First-principles data

Compound & Symmetry & System & Theory & Result \\
\hline
Pd4Cu3In2 & C2/m & (010) surface, 4.0 Å film & DFT-r2SCAN & average nearest-neighbor distance 2.602 Å; vertical distance between the film's topmost and bottommost nuclei 2.471 Å; closest atom–atom distance 2.487 Å \\
Bi$_{2}$S$_{2}$Se & Immm & (010) facet, 11.1-Å-thick slab & DFT-HSE06 & average nearest-neighbor distance 2.636 Å; vertical distance between the film's topmost and bottommost nuclei 8.490 Å; closest atom–atom distance 2.552 Å \\
Cs2NiCl5 & I4mm & (100) surface, 18.0 Å film & DFT-HSE06 & average nearest-neighbor distance 2.566 Å; vertical distance between the film's topmost and bottommost nuclei 17.68 Å; closest atom–atom distance 2.197 Å \\
CmCl$_{3}$ & P6$_{3}$/m & (0001) facet, 10.3-Å-thick slab & DFT-PBEsol & average nearest-neighbor distance 2.748 Å; vertical distance between the film's topmost and bottommost nuclei 8.654 Å; closest atom–atom distance 2.663 Å \\
MgLaSi$_{2}$ & I4$_{1}$/amd & (110) facet, 4.5-Å-thick slab & DFT-r2SCAN & average nearest-neighbor distance 2.621 Å; vertical distance between the film's topmost and bottommost nuclei 3.019 Å; closest atom–atom distance 2.291 Å \\
ScHf$_{2}$Zr$_{3}$N$_{6}$ & C2/m & (010) facet, 9.6-Å-thick slab & DFT-r2SCAN & average nearest-neighbor distance 2.186 Å; vertical distance between the film's topmost and bottommost nuclei 7.888 Å; closest atom–atom distance 2.126 Å \\
Ba$_{2}$Ag$_{3}$In$_{6}$ & P-62m & (10-10) facet, 14.9-Å-thick slab & DFT-r2SCAN & average nearest-neighbor distance 2.921 Å; vertical distance between the film's topmost and bottommost nuclei 12.32 Å; closest atom–atom distance 2.666 Å \\
Ba$_{4}$Ag$_{2}$N & - & (010) thin film, thickness: approx. 12 Å, indexing: ordered cell, substitution: Ca for outermost Ba & DFT-PBEsol & average nearest-neighbor distance 2.633 Å; thickness t measured between outermost atomic centres 10.50 Å; first-neighbor distance from a substitutional site to the film's host atoms 2.165 Å \\